- tetragonal ZrRhAu in I4mm: r2SCAN meta-GGA interband ε2 (3 eV) 28, interband ε2 (5 eV) 11
- tetragonal La4CuAl3 in P4/mmm: r2SCAN meta-GGA interband ε2 (3 eV) 10, interband ε2 (5 eV) 5.8
- tetragonal YbAgAuSi2 in I-4m2: r2SCAN meta-GGA interband ε2 (0.5 eV) 72, interband ε2 (0.75 eV) 52, interband ε2 (1 eV) 19, interband ε2 (1.25 eV) 16, interband ε2 (1.5 eV) 11, interband ε2 (2 eV) 13
- tetragonal MgAu7 in I4/mmm: r2SCAN meta-GGA interband ε2 (0.5 eV) 61, interband ε2 (0.75 eV) 70, interband ε2 (1 eV) 30, interband ε2 (1.25 eV) 16, interband ε2 (1.5 eV) 8.7, interband ε2 (2 eV) 3.6
- cubic ordered Hf0.5Zr0.5Ru in Fm-3m: r2SCAN meta-GGA interband ε2 (3 eV) 18, interband ε2 (5 eV) 15
- Sr3NiGa10 in Pmmm: r2SCAN meta-GGA interband ε2 (3 eV) 16, interband ε2 (5 eV) 6.2
- Y2AuGa in Amm2: r2SCAN meta-GGA interband ε2 (0.5 eV) 24, interband ε2 (0.75 eV) 42, interband ε2 (1 eV) 26, interband ε2 (1.25 eV) 36, interband ε2 (1.5 eV) 22, interband ε2 (2 eV) 17
- tetragonal FeCo4Ni4 in I4/mmm: r2SCAN meta-GGA interband ε2 (0.5 eV) 69, interband ε2 (0.75 eV) 40, interband ε2 (1 eV) 30, interband ε2 (1.25 eV) 28, interband ε2 (1.5 eV) 28, interband ε2 (2 eV) 22
- LuRuB2 in Pnma: r2SCAN meta-GGA interband ε2 (3 eV) 14, interband ε2 (5 eV) 9.9
- rhombohedral Fe3In2S2 in R-3m: r2SCAN meta-GGA interband ε2 (0.5 eV) 35, interband ε2 (0.75 eV) 36, interband ε2 (1 eV) 26, interband ε2 (1.25 eV) 22, interband ε2 (1.5 eV) 15, interband ε2 (2 eV) 12
- BaPdIn4 in Cmcm: r2SCAN meta-GGA interband ε2 (0.5 eV) 97, interband ε2 (0.75 eV) 58, interband ε2 (1 eV) 47, interband ε2 (1.25 eV) 39, interband ε2 (1.5 eV) 29, interband ε2 (2 eV) 15
- LaMnPt2 in R-3m: r2SCAN meta-GGA interband ε2 (3 eV) 15, interband ε2 (5 eV) 7.7
- orthorhombic MgCoIr in Imma: r2SCAN meta-GGA interband ε2 (3 eV) 12, interband ε2 (5 eV) 6.5
- hexagonal Au2Ga2Al in P63/mmc: r2SCAN meta-GGA interband ε2 (0.5 eV) 49, interband ε2 (0.75 eV) 28, interband ε2 (1 eV) 24, interband ε2 (1.25 eV) 20, interband ε2 (1.5 eV) 16, interband ε2 (2 eV) 18
- orthorhombic Rh2Al in Cmcm: r2SCAN meta-GGA interband ε2 (0.5 eV) 73, interband ε2 (0.75 eV) 66, interband ε2 (1 eV) 51, interband ε2 (1.25 eV) 44, interband ε2 (1.5 eV) 37, interband ε2 (2 eV) 21
- SrC18 in P-62m: r2SCAN+rVV10 interband ε2 (3 eV) 3.0, interband ε2 (5 eV) 3.2
- hexagonal WIrB4 in P-6m2: r2SCAN meta-GGA interband ε2 (0.5 eV) 36, interband ε2 (0.75 eV) 34, interband ε2 (1 eV) 25, interband ε2 (1.25 eV) 15, interband ε2 (1.5 eV) 12, interband ε2 (2 eV) 9.4
- rhombohedral BaPt2Ga in R-3m: r2SCAN meta-GGA interband ε2 (0.5 eV) 56, interband ε2 (0.75 eV) 40, interband ε2 (1 eV) 24, interband ε2 (1.25 eV) 12, interband ε2 (1.5 eV) 13, interband ε2 (2 eV) 9.5
- orthorhombic Y5IrPd2 in Pbam: r2SCAN meta-GGA interband ε2 (0.5 eV) 73, interband ε2 (0.75 eV) 48, interband ε2 (1 eV) 32, interband ε2 (1.25 eV) 27, interband ε2 (1.5 eV) 23, interband ε2 (2 eV) 14
- tetragonal BaAgAl6 in P4/mmm: r2SCAN meta-GGA interband ε2 (3 eV) 22, interband ε2 (5 eV) 3.5
- La4ZnGaN in Cmcm: r2SCAN meta-GGA interband ε2 (0.5 eV) 15, interband ε2 (0.75 eV) 34, interband ε2 (1 eV) 34, interband ε2 (1.25 eV) 35, interband ε2 (1.5 eV) 29, interband ε2 (2 eV) 18
- tetragonal LaAu2GaSi in P4/nmm: r2SCAN meta-GGA interband ε2 (3 eV) 12, interband ε2 (5 eV) 7.2
- orthorhombic Mg2Pd5In in Pbam: r2SCAN meta-GGA interband ε2 (3 eV) 8.7, interband ε2 (5 eV) 5.6
- AgAuO2 in I4122: r2SCAN meta-GGA interband ε2 (3 eV) 4.2, interband ε2 (5 eV) 4.9